Simulation summary

PuTe [Pm-3m] by r2SCAN+rVV10 -> tellurium 5p band centre (filled states only, Fermi level at zero) -3.37 eV
rhombohedral P₄N₃Cl₁₁ [R3] by r2SCAN+rVV10 shifted to the HSE06 gap -> refractive index for 589 nm light polarised normal to the c axis 1.80, index of refraction along c at a wavelength of 589 nm 1.83
orthorhombic Mn₃Pt₄Au [Pmmm] by r²SCAN -> slope of ln(magnetic moment) vs. ln(volume) 0.39, bulk modulus 187 GPa
monoclinic KBC₃F₅ [P2₁/c] by r²SCAN -> theoretical lowest direct bandgap 4.43 eV
tetragonal Ni₄Zn [I4/m] by r²SCAN -> DOS(E_F) 0.80 per eV per atom
Ba3Eu2MoO9 [C2/m] by r²SCAN -> volume per atom 16 Å3/atom
monoclinic MgV₂O₆ [P2₁] by r²SCAN -> mean net atomic charge of Mg from Bader analysis 1.77 e, mean net atomic charge of V from Bader analysis 2.31 e, mean net atomic charge of O from Bader analysis -1.07 e
CeCu6O8Br [Fm-3m] by r²SCAN -> Fermi-level DOS projected onto Ce 5d orbitals (per eV per Ce atom) 0.007, Fermi-level DOS projected onto Ce 4f orbitals (per eV per Ce atom) 0.014, Fermi-level DOS projected onto Cu 3d orbitals (per eV per Cu atom) 0.10, Fermi-level DOS projected onto O 2p orbitals (per eV per O atom) 0.091, Fermi-level DOS projected onto Br 4p orbitals (per eV per Br atom) 0.008
Sr2SeS [P4/mmm] by r2SCAN+rVV10 shifted to the HSE06 gap -> long-wavelength index of refraction 2.13, clamped-ion dielectric permittivity ε(∞) 4.52, 589 nm refractive index 2.22, long-wavelength Δn 0.002, birefringence (λ = 589 nm) 0.002, Abbe number 16
CoCrTe4 [P2/m] by r2SCAN+rVV10 -> unsigned quadrupole coupling constant (QCC) of Cr 1.32 MHz, highest pure quadrupole resonance frequency of chromium 0.661 MHz
FeCoIr3 [R3m] by r²SCAN -> interband ε_2 at 3 eV 18, interband ε_2 at 5 eV 6.5
SrUSn2S6 [R3] by r²SCAN -> non-SOC r2SCAN band gap 0.60 eV